First-principles data

crystal	symmetry	system	method	remark	result
TiRh6Al5	Cmmm	(010) surface, 19.0 Å film	PBEsol	-	E_vac − EF 4.98 eV
MgTiNi4	#216	copper replacing nickel, substituted fraction x = 1/16	HSE06	-	average DOS within approximately ±0.4 eV of the Fermi level 0.533 states/eV per atom
Mn4ZnGaC2	#187	(11-20)-oriented surface, 4.3-Å-thick slab	BEEF-vdW	doubtful: it includes the strain energy of another functional's geometry	specific surface energy 1.99 J/m²
full-Heusler Sr2AuBi	-	(110)-oriented surface, 11.1-Å-thick slab	HSE06	-	computed lowest direct band-gap energy E_dir 0.784 eV
Co7P4	#187	neutral vacant phosphorus site (8-fold site), 33-site supercell	PBEsol	-	mean outward relaxation of the nearest neighbours around the defect -0.226 Å; largest displacement of a host atom 0.870 Å
La6Al2NO	Fm-3m	Si substituting for Al, 1 in 8	r2SCAN	-	unit cell dimension a 10.11 Å; ⟨dNN⟩ (dopant site, 12-fold coordination) 3.544 Å; lattice volume change on a per-atom basis -0.637 %
ordered Zr0.5Ti1.5Ge	#107	-	PBEsol	-	computed band gap 0.00 eV
InAl2BP4	#160	silicon replacing aluminum (site 1 of 2), substituted fraction x = 1/8	r2SCAN	-	unit cell dimension a 3.778 Å; length of lattice vector c 37.68 Å; ⟨dNN⟩ (dopant site, 4-fold coordination) 2.271 Å; lattice volume change on a per-atom basis -0.968 %
Mn2Ni4Zn3	C2/m	(001) surface, 14.7 Å film	HSE06	doubtful	E_vac − EF 4.00 eV
Sc2SSe2	Immm	-	PBEsol	-	GH 36.27 GPa; E_VRH 89.07 GPa; Poisson's ratio from the Hill-averaged bulk and shear moduli 0.228
Cu2AgZn4	C2/m	-	r2SCAN	-	average DOS within approximately ±0.4 eV of the Fermi level 0.233 states/eV per atom
ScGaAlInN4	Pm	-	optB88-vdW	-	volume 13.3 Å³ per atom
Y5SiTe5	C2/m	-	r2SCAN+SOC	-	average DOS within approximately ±0.4 eV of the Fermi level 0.245 states/eV per atom
Sn3Ge2Si7	Cm	Al substituting for Sn (next to 3 Si and 1 Sn), 16.7% Al	MS-B86bl	-	average DOS within approximately ±0.4 eV of the Fermi level 0.111 states/eV per atom
K2NaInI4	P2/m	neutral K vacancy (site 1 of 2), 32-atom cell	HSE06	-	mean outward relaxation of the nearest neighbours around the defect 0.146 Å; largest displacement of a host atom 0.388 Å
BaCaCuAl	#160	neutral vacant copper site, 28-site supercell	r2SCAN	-	mean outward relaxation of the nearest neighbours around the defect 0.172 Å; largest displacement of a host atom 0.177 Å
tetragonal antiperovskite Li2HOCl	-	2D form, 3-layer slab	rVV10	-	cleavage energy 1.49 J/m²
Y2Ag2MgGa2	C2/m	-	PBEsol	-	bulk modulus 75 GPa
GdP5	#11	-	HSE06	-	computed largest energy gap near the Fermi level 0.576 eV; computed occupied-unoccupied gap 0.576 eV; largest single-site spin moment (m_max) 7.071 μ_B
In2GaSb3	#156	-	r2SCAN	-	unit cell dimension a 4.525 Å; length of lattice vector c 22.43 Å
BaSiP2O8	#12	molybdenum replacing silicon, substituted fraction x = 1/4	DD-r2SCANH	-	computed occupied-unoccupied gap 4.489 eV; net μ_spin per cell 2 μ_B; largest single-site spin moment (m_max) 1.738 μ_B
ScFeC2	#129	(100)-oriented surface, 8.3-Å-thick slab	r2SCAN+rVV10	-	computed band gap 0.00 eV
KZnB3O6	#2	neutral zinc self-interstitial, supercell size: 44 atoms, reference: pure elements	LDA	doubtful: it includes the strain energy of another functional's geometry	formation energy E_f 1.97 eV
ordered Ga0.25Al0.75As0.75Sb0.25	#25	neutral fluorine in an interstitial position, supercell size: 32 atoms, reference: pure elements	r2SCAN	-	formation energy E_f -3.04 eV